DFT results

| formula | symmetry | case | functional | mean in-plane normal stress in the tension-positive convention [GPa] |
|---|---|---|---|---|
| cubic Nb$_{6}$BiSb | #200 | -1.5% biaxial strain parallel to (001), zero out-of-plane strain | PBEsol | -7.118 |
| orthorhombic Ag$_{3}$CuIn$_{8}$ | #21 | -1.5% biaxial strain parallel to (001) | PBE | -2.071 |
| tetragonal Sc$_{5}$In$_{2}$N$_{7}$ | #139 | -2.25% biaxial strain parallel to (001) | PBEsol | -10.82 |
| CdZnSn4O10 | Amm2 | +2% biaxial strain in the (010) plane | r2SCAN | 4.709 |
| monoclinic InAlNSb | #8 | -1% biaxial strain parallel to (010) | PBEsol | -0.880 |
| tetragonal Hf$_{2}$ZrTiO$_{8}$ | #111 | -1% biaxial strain parallel to (001) | LDA | -5.309 |
| Te | Pm-3m | -3.6% biaxial strain in the (001) plane | PBEsol | -4.515 |
| Zn4WO7 | F-43m | +2% biaxial strain in the (111) plane, other dimensions held | LDA | 7.117 |
| tetragonal HfZrGe$_{2}$O$_{8}$ | #82 | -4.5% biaxial strain parallel to (001), zero out-of-plane strain | PBE | -30.87 |
| Ni6As2P | P-6 | +2.25% biaxial strain in the (0001) plane | r²SCAN+rVV10 | 4.410 |
| orthorhombic In$_{2}$Ga$_{2}$AlSb$_{5}$ | #44 | +3% biaxial strain parallel to (001), zero out-of-plane strain | PBE | 2.464 |
| GeSi2 | C2/c | -3.6% biaxial strain in the (001) plane | PBE | -8.137 |